DFT results

With DFT-HSE06, we obtain for LaTi2PdAu [#107] a volume of 21.5 Å³/atom.
Calculations on CGe3Si6 [Imm2] with DFT-r2SCAN yield a density of 3.505 g/cm³, a mean distance to the nearest neighbour of 2.280 Å, a lattice constant a of 3.760 Å, a lattice constant b of 3.760 Å, a lattice constant c of 26.70 Å and a mean distance from the C site to its 4 nearest neighbours of 2.159 Å.